DFT results

[r2SCAN-D4//ωB97X-D3(BJ)] protonolysis channel of the gas-phase MoF6 + (CH3)2NNH2 reaction leading to Mo(CH3N(CH3)NH)F5 + HF (remark: the same calculation in ωB97M-V missed its lab check on activation energies): singlet TS enthalpy relative to isolated reactants (T = 298 K) = 17.7 kJ/mol
[rev-vdW-DF2] elementary step cyclo[C(CH2CH3)(SiCl2)CHCHCHCH]* → C5H4Et* + SiCl2* on δ-Ni2Si(100) (Ni termination, cell axes b < a < c): C-Si bond length in the transition state (breaking bond) = 3.06 angstrom, TS imaginary mode frequency with a frozen slab (absolute value) = 68 cm-1, q_Bader(ads) at the TS = -0.15 e, ΔZPE‡ (forward) = -0.06 eV
[RPBE//rev-vdW-DF2] CHNH on the Al/Co-terminated (110) surface of CoAl (remark: the same calculation in rev-vdW-DF2 missed its lab check): formation energy relative to CH4(g), NH3(g) and H2(g) = 1.46 eV
[ωB97M-V//ωB97X-D3(BJ)] loss of neutral OH from gas-phase Rh(OH)⁺ to give Rh⁺ (remark: not checked against measurements; a ground state's spin is unsure; an atom's spin-orbit lowering may be too small): fragmentation energy at 0 K = 1.90 eV
[HSE06 on r2SCAN geometries] amorphous mixed oxide of indium, gallium and zinc in the atomic proportions 5:1:3, O atom (bonded to 2 In, 1 Ga and 1 Zn; 3.92 Å from the defect) at interstitial H (charge -1; as a hydroxyl; nearest metals In at 2.5 Å, In at 2.6 Å, In at 2.6 Å, In at 2.7 Å and Zn at 3.4 Å) (remark: such values missed their lab check; a learned potential made the glass; it may ionize in a larger cell; metals trap two of the electrons, and in HSE06 such forms are almost never as stable as charge +1; includes a lasting rearrangement of the glass; the sign means little, as η is near 1): ¹⁷O C_Q = 1.33 MHz
[r2SCAN+rVV10] wurtzite Ga0.75Sc0.25N with 16.7% Al on the cation sublattice, fully relaxed, one Ga28Sc12Al8N48 SQS, uniform switching through the layered hexagonal (P6_3/mmc) structure: transition-state cell volume normalised by the number of cation sites = 22.62 Å3, transition-state c/a ratio = 1.317, calculated Eg (at the transition state) = 2.25 eV
[rev-vdW-DF2] H2* on CH2CHCH2-precovered Mo(110), 2.7 CH2CHCH2 nm⁻², surface cell area 1.12 nm²: net adsorbate charge (Bader partitioning of the electron density) = -0.21 e, change in surface work function after adsorption = -0.05 eV, highest harmonic wavenumber of the adsorbate = 2306 cm-1
[B3LYP-D4/C-PCM] first transition state in the aqueous cleavage of the Si-Si bond of SiH2(OH)-SiH2OH (a cluster model of silicon) by HF, 3 further explicit waters, etchant at 1 mol/L, associative path; at this point: Si-F forms: Si–Si distance to the leaving group = 2.342 angstrom, imaginary frequency (absolute value) = 132 cm-1, forming Si–F bond distance = 2.103 angstrom, entering group–reaction centre–leaving group angle = 83 deg
[r2SCAN] amorphous mixed oxide of indium, gallium and zinc in the atomic proportions 2:1:1, O atom (bonded to 3 In; 3.83 Å from the defect) at interstitial H (charge -1; as H on metal; nearest metals In at 1.9 Å, In at 2.0 Å, Ga at 3.2 Å, Ga at 3.3 Å and In at 3.3 Å) (remark: not checked against measurements; a learned potential made the glass; usually not the lowest form at this charge; without the cell's charged background, about 0.2 eV higher per unit of positive charge; with the core hole its sign may differ): initial-state O 1s core-level binding energy shift relative to the O average in the defect-free film = -0.14 eV, initial-state chemical shift of the O 1s XPS binding energy from the same atom's defect-free value = -0.04 eV
[ωB97X-D3(BJ)] gaseous Si(tBu)Cl3, name: (tert-butyl)trichlorosilane: vibrational zero-point energy = 3.501 eV
[PBEsol on rescaled r2SCAN geometries] CoSi2 (space group Fm-3m, No. 225), freestanding 1.13-nm-thick (110)-oriented thin film, 6-layer slab (remark: this method missed its lab check on elements' work functions): workfunction ϕ = 4.94 eV
[r2SCAN ΔSCF on r2SCAN+rVV10 geometries] clean, distorted cubic TaN(100) surface, surface Ta atom (bonded to 4 N, and to N of the adsorbate; 0.5 Å below the adsorbate-free surface's top heavy atom) beside intact adsorbed HfCp(NMe2)3, coverage = 0.65/nm2 (remark: its lab check passed, but had no case like this; the thin slab distorts; the surface is metastable, as it has a lower form; the slab is probably too thin, so it may be 0.4 eV off; a bond of the surface opens): Ta 4f7/2 binding energy shift relative to the substrate peak = -0.63 eV, Ta 4f7/2 core-level shift excluding final-state screening, relative to the same line of the substrate = -0.79 eV, final-state relaxation term in BE(Ta 4f7/2) − BE(substrate Ta 4f7/2) = 0.16 eV
[r2SCAN-D4//ωB97X-D3(BJ)] gas-phase dissociation SiMe3(OMe) → SiMe2(OMe) + CH3 (remark: not checked against measurements): dissociation energy at 0 K = 3.65 eV
[RPBE//rev-vdW-DF2] SiCl3 adsorbed on Si-terminated ZrSi2(021) (axes c < a < b) (remark: the same calculation in rev-vdW-DF2 missed its lab check): formation energy relative to HCl(g), SiH4(g) and H2(g) = -2.37 eV
[PBEsol with a finer k-mesh on r2SCAN+rVV10 geometries] wurtzite AlN(0001) capacitor with Re(0001) electrodes under short-circuit boundary conditions, 8 cation planes thick, hcp Re strained to fit the film, abrupt single-domain model (remark: the same calculation in HSE06 missed its lab check): Schottky barrier for electrons ΦBn (P away from the contact) = 2.10 eV, electron barrier height for polarization directed toward the interface = 2.40 eV, EF − EV at the interface that the polarisation points away from = 2.13 eV, Φp (P pointing toward the interface) = 1.83 eV
[r2SCAN+rVV10//rev-vdW-DF2] the reaction Cu(Me-amd)* → Cu* + Me-amd* on Cu(111), Me-amd: N,N'-dimethylacetamidinate (remark: this method puts whole depositions too far uphill): energy change of the surface reaction, each species adsorbed on its own = 0.14 eV
[ωB97X-D3(BJ)] gaseous BH(NH2)2⁺, doublet, cation of: diaminoborane: q_Hirshfeld(B) = 0.27 e, charge from Hirshfeld population analysis on the lone H bound to the central B = -0.01 e, Hirshfeld partial charge of each amido group = 0.37 e, B Hirshfeld spin population = -0.03, Hirshfeld spin density on the terminal H of the central B atom = 0.00, net Hirshfeld spin per NH2 fragment = 0.52
[rev-vdW-DF2 with HSE06 band edges] zinc-blende GeSi, Ni_i, Δμi = 0 for all elements, relative to the elemental phases (remark: a lower state may be missing; not checked against measurements): energy of defect formation with the Fermi level at the gap centre = 1.07 eV, favored charge state for the Fermi level at the gap center = 0.00 e
[r2SCAN+rVV10] α-quartz SiO2(10-10) with 7.6 vicinal silanols per nm², reaction O-H* + HfCl4 → O-HfCl3* + HCl (first ligand exchange), 1.31 nm² surface cell: d(H–Cl) at the TS (bond formed) = 1.30 angstrom, d(Hf–O) at the TS (bond formed) = 1.94 angstrom, d(O–H) at the TS (bond cleaved) = 2.60 angstrom, d(Hf–Cl) at the TS (bond cleaved) = 3.03 angstrom, lower bound on the imaginary frequency of the transition state = 180 cm-1
[RPBE//rev-vdW-DF2] the reaction CH3NC(CH3)NCH2* → CH3NC(CH3)NCH* + H* on Co/Si-terminated CoSi(100) (remark: not checked against measurements): energy change of the surface reaction, each species adsorbed on its own = 0.52 eV
[DD-PBE0 on HSE06 geometries] 4H-SiC, W_i, 4H polytype, charge +1, spin 1/2, about C3v symmetry, nucleus: Si with 4 C at 1.86 to 1.89 Å, 4.93 Å from the atom with the most spin, mean of 3 alike: atomic spin population (Voronoi partitioning) = 0.003 electrons
[r2SCAN] Be/Hf co-substituted wurtzite AlN with cation-site fractions of 25% Be and 25% Hf, stress-free, Al24Be12Hf12N48 SQS supercell, one configuration, monodomain (remark: the same calculation in r2SCAN+rVV10 missed its lab check): d33 = 19.8 pm/V, d31 = -7.4 pm/V, d15 = 0.1 pm/V, piezoelectric strain coefficient d33,f of a laterally clamped film, along c = 12.55 pm/V
[BEEF-vdW on rev-vdW-DF2 geometries] clean Ag(111) single-crystal surface, ordered monolayer of the phosphonic acid C4H11O3P (R-PO(OH)2 → RPO3H* + ½ H2, R = butyl), packing density 3.97 molecules/nm², 2 per supercell (remark: this kind of calculation missed its lab check; such changes were mostly too negative): work function shift relative to the uncoated surface = -0.39 eV
[LDA] orthorhombic Pca2_1 ZrO2 with Al and Ga on 3.12% and 3.12% of the cation sites and compensating V_O on 1.56% of the O sites, cell relaxed to zero stress, single Zr30AlGaO63 SQS, lowest-energy polarization inversion path found with no imposed uniformity, 32 f.u. (remark: not checked against measurements): switching barrier Eb = 27.3 meV per formula unit
[rev-vdW-DF2] CuAl2(111) surface (space group I4/mcm, No. 140), outer planes as cut: Al2/Al/Cu2/Al at depths of 0.0/0.6/0.8/1.0 Å, axes: 6.0 × 6.0 × 4.9 Å (remark: not checked against measurements): work function φ = 4.40 eV
[r2SCAN+rVV10] Y-doped rocksalt Ga0.75Sc0.25N with 16.7% of the cation sites substituted, cell and ions relaxed to zero stress, single Ga28Sc12Y8N48 SQS cell (remark: not checked against measurements): lattice parameter a = 4.441 angstrom
[r2SCAN] monoclinic ZrO2 (space group P21/c), Ru on Zr's site, net spin 2 μB at charge +2 and 3 μB at charge +1 (remark: the spin is unsure; a lower electronic state was found; the carrier changes its orbital on the way; from an extrapolated curve; such barriers missed their lab check, and real ones can be far lower): non-radiative electron-capture barrier by Marcus theory, starting from charge state +2 = 1.62 eV
[PBEsol + dilute-defect thermodynamics] Al5Mo (space group R-3c, No. 167), Mo_i (remark: not checked against measurements; a host atom left its site as it relaxed; may depend on the cell's size): E_f,eff (low T, stoichiometric composition) = 6.20 eV
[PBEsol + dilute-defect thermodynamics] Al3Sc (space group Pm-3m, No. 221), v_Al (remark: not checked against measurements): E_f,eff (low T, stoichiometric composition) = 1.27 eV
[r2SCAN+rVV10] P4mm BaTiO3(001) slab between two IrO2-terminated SrIrO3(001) electrodes held at the same potential, BaO-terminated film of 17 cation planes, cubic perovskite SrIrO3 electrodes coherently strained to the film, sharp interfaces, monodomain (remark: the same calculation in HSE06 missed its lab check; a band edge is near the Fermi level in r2SCAN+rVV10, so carriers may spill into the film): Schottky barrier for electrons ΦBn (P away from the contact) = 0.98 eV, electron barrier height for polarization directed toward the interface = 0.19 eV, EF − EV at the interface that the polarisation points away from = 1.22 eV, Φp (P pointing toward the interface) = 2.01 eV
[harmonic transition-state theory on rev-vdW-DF2] the reaction AlH2Br* → AlHBr* + H* on Al-terminated Al3Ti(110) (remark: this method missed its lab check on barriers): log10(kf/s⁻¹) at 200 °C = 9.6, log10(kf/s⁻¹) at 300 °C = 10.3, log10(kf/s⁻¹) at 400 °C = 10.8, log10 kb (s⁻¹ per site, unit coverages) at 300 °C = 10.4, reactive sticking coefficient at 300 °C (log10) = 0.0
[r2SCAN-D4//ωB97X-D3(BJ)] gas-phase dissociative ionization e⁻ + InF3(PMe3) → InF2(PMe3) + F⁺ + 2 e⁻ (remark: not checked against measurements): thermochemical onset at 0 K = 22.27 eV